Simulation summary

an As vacancy near the interface of HfO2 on Ga-terminated GaAs(001), 1.8 Å into the GaAs from interface 1, the upper cation-terminated (001) face of GaAs against HfO2, at a site bonded to 4 Ga by HSE06 (remark: one site in one model; this method missed its lab check; includes rebonding) => defect level above the GaAs VBM for a change of charge from +1 to 0 with atoms frozen in the initial-state geometry 1.21 eV, reorganization energy in the final charge state, q = +1 → 0 0.33 eV, defect level above the GaAs VBM for a change of charge from 0 to +1 with atoms frozen in the initial-state geometry 0.37 eV, reorganization energy in the final charge state, q = 0 → +1 0.51 eV, mass-weighted structural difference between the equilibrium geometries in charge states +1 and 0 15.1 amu^½ Å
As on the Ga site near the interface of Al2O3 on As-terminated GaAs(001), GaAs side of interface 2, 8.1 Å in, lower (001) face of GaAs with As termination against Al2O3, 4 As first neighbours by HSE06 (remark: one site in one model; this method missed its lab check) => defect level above the GaAs VBM for a change of charge from +1 to 0 with atoms frozen in the initial-state geometry 0.81 eV, reorganization energy in the final charge state, q = +1 → 0 0.13 eV, defect level above the GaAs VBM for a change of charge from 0 to +1 with atoms frozen in the initial-state geometry 0.55 eV, reorganization energy in the final charge state, q = 0 → +1 0.13 eV, mass-weighted structural difference between the equilibrium geometries in charge states +1 and 0 2.0 amu^½ Å